Calculated properties

Task: estimate the LDA result for ordered YSc₃Sb₁.₅As₂.₅ (Imm2, no. 44) (remark: doubtful: it includes the strain energy of another functional's geometry).
Answer: mixing energy relative to YSc₃Sb₄ and YSc₃As₄ in the Cmmm structure 58.27 meV atom⁻¹

Q: What does r2SCAN give for ordered YSc₃Sb₀.₅As₃.₅ (Imm2, no. 44)?
A: The mixing energy relative to YSc₃Sb₄ and YSc₃As₄ in the Cmmm structure is 22.97 meV atom⁻¹.